First-principles data

Crystal & Space group & Functional & Largest atomic magnetic moment [μ_B] & J$_s$ [T] & Magnitude of the spin polarisation P at the Fermi energy [%] & FM stabilisation energy against the most favourable competing order [meV per magnetic atom] \\
\hline
tetragonal Ni$_2$RhPt & P4/mmm & r2SCAN meta-GGA & 0.98 & 0.71 & 64 & 23 \\